| formula | space group | theory | remark | density ρ [g/cm^3] | experimental value |
|---|---|---|---|---|---|
| orthorhombic AlTe | Fmm2 | r²SCAN+rVV10 | elastically unstable | 4.05 | - |
| wolframite-type FeVO₄ | - | r²SCAN+U | elastically unstable | 4.76 | FeVO4 (P-1): density = 3650 kg/m³, or 3.65 g/cm³ |
| VO2 | C2/m | r²SCAN+U | - | 4.05 | VO2 (P21/c): density = 4.65 g/cm³ |
| tetragonal ordered SrRh₂Sb₁.₅As₀.₅ | P4̄m2 | r2SCAN meta-GGA | - | 7.97 | - |
| orthorhombic YNbO₂(TeO₃)₂ | Cmce | r2SCAN meta-GGA | - | 5.60 | - |
| monoclinic Ba₂GeTe₃ | C2/c | r²SCAN+rVV10 | - | 5.22 | - |
| tetragonal Ag₄HfSe₄ | I4̄2m | r²SCAN+rVV10 | - | 6.72 | - |
| tetragonal Ti₄Mn₃Au | P4/mmm | r2SCAN meta-GGA | - | 7.94 | - |
| hexagonal Ca₂MgIr₃ | P6₃/mmc | r2SCAN meta-GGA | - | 10.2 | - |
| Ag4Zn2Ga5 | C2/m | r2SCAN meta-GGA | - | 8.25 | - |
| orthorhombic Cu₂Mn₂O₇ | Fdd2 | r²SCAN+U | - | 4.50 | - |
| monoclinic Ca₂TiRuO₆ | P2₁/c | r2SCAN meta-GGA | - | 4.80 | - |